According to r2SCAN meta-GGA, Ti2Sb in P6_3/mmc has an electronic density of states near the Fermi level (within about 0.4 eV) of 1.031 states/eV per atom.
According to MS2, W4BC in Pca2_1 (superlattice period 2 + 2) has an electronic density of states near the Fermi level (within about 0.4 eV) of 0.446 states/eV per atom.